| formula | space group | theory | result | experiment |
|---|---|---|---|---|
| SnBaK2Te4 | I-42m | r2SCAN | density ρ 4.59 g/cm^3; ΔE vs. competing phases 5 meV atom⁻¹; cohesion energy 3.17 eV/atom | SnBaK2Te4 (cubic): density 4.745 g/cm³ (single crystal, calculated from X-ray cell) |
| Sr4As2O | I4/mmm | r2SCAN | calculated electronic band gap 1.56 eV | - |
| Be5Mn | P-3m1 | r2SCAN | shear elastic modulus 137 GPa; E 296 GPa | - |
| BaTiWN4 | I-4 | HSE06 | calculated electronic band gap 3.01 eV | - |